Simulation summary

- SiO2(101) (α-cristobalite, 4.9 single silanols/nm²), band of the C-C stretch of CH bonded to two C and Hf (the higher in wavenumber of 2 such; 2 modes per cell) at the reacting site after the step O-Hf(C5H5)(NMe2)(OH)* + H2O → O-Hf(C5H5)(OH)2* + HNMe2 (earlier: HfCp(NMe2)3 binds at O-H and loses NMe2 as HNMe2, then H2O replaces the grafted group's NMe2 with OH, releasing HNMe2), simulation cell of 1.6 nm²: r2SCAN+rVV10 (remark: such values missed their lab check in r2SCAN+rVV10; the product may have lower forms) intensity-weighted band center in the harmonic approximation 1387 cm-1, harmonic wavenumber ν̃ of the deuterated analogue (D instead of H) 1356 cm-1